Calculated properties

## MgPtPdGa [Pmmm]
MACE-MPA-0 (machine-learned potential) results
remark: without LO-TO splitting
highest phonon wavenumber at q = 0 (without LO–TO splitting): 269 1/cm